DFT results

With LAK on r2SCAN geometries, we obtain for an H atom (of a hydroxyl; nearest O at 0.993 and 1.71 Å; its O has Ga at 1.97 Å (which has 4 O), In at 2.23 Å (5 O), In at 2.58 Å (6 O)) at interstitial H (charge -1; as a hydroxyl; nearest metals Ga at 2.3 Å, Ga at 2.5 Å, In at 2.7 Å, In at 2.9 Å and Ga at 2.9 Å) in InGaZnO4 (amorphous, quench rate = 3 K/ps) (remark: such values missed their lab check, which had only other elements; a learned potential made the glass; it may ionize in a larger cell; metals trap two of the electrons, and in HSE06 such forms are almost never as stable as charge +1; includes a lasting rearrangement of the glass) a quadrupolar coupling C_Q(²H) of 0.213 MHz and an asymmetry parameter η of the electric field gradient tensor of 0.09.